| Compound | Symmetry | System | Method | Remark | Substitution energy [eV] |
|---|---|---|---|---|---|
| intermetallic Fe₂Co | #187 | point defect Pd_Co, 1 in 18 | PET-OMat-S (machine-learned potential) | - | 0.3 |
| NaLa₂TaO₆ (sodium lanthanum tantalum oxide) | #146 | point defect N_O (site 1 of 2), 1 in 24 | DFT (r2SCAN) | doubtful: it includes the strain energy of another functional's geometry | 5.5 |
| intermetallic RuAl₂ | #139 | point defect Pt_Al, 1 in 18 | DFT (PBEsol) | doubtful | 0.4 |
| MAX-phase Nb₂GaC | - | point defect Ge_Ga, 1 in 8 | DFT (r2SCAN) | - | 0.1 |
| chalcopyrite AgAlSe₂ | - | point defect Zn_Ag, 1 in 10 | SOGGA | - | 0.6 |
| Ba₄OBr₆ | #186 | point defect Y_Ba (10-fold site), 1 in 16 | PET-OMat-S (machine-learned potential) | - | 1.2 |
| ZrWC2 | P3 | V substituting for Zr (6-fold site), 1 in 9 | hybrid DFT (HSE06) | doubtful: it includes the strain energy of another functional's geometry | 0.6 |
| CsSnSb | P63mc | Si substituting for Sb, 1 in 8 | hybrid DFT (HSE06) | doubtful: it includes the strain energy of another functional's geometry | 1.5 |